Simulation summary

Q: What does r2SCAN give for H at the Σ13 symmetric tilt grain boundary of bcc Mo with boundary plane (510) and tilt axis [001] (solute concentration at the boundary of 1 atom/0.76 nm²) (remark: not checked against measurements)?
A: The free-surface segregation energy from an interstitial site in bulk Mo (negative if bound) (solute at its most stable site on either fracture surface) is -1.41 eV.